When HgSnSTe (P21/m) is calculated with PBEsol (remark: doubtful: the result may have an error that comes from the set-up or the analysis), the mean Hg-site bond distance (CN = 6) is 3.047 Å. We ran r2SCAN on Hg4SSe3 (C2/m) and found that its mean Hg-site bond distance (CN = 6) is 2.850 Å.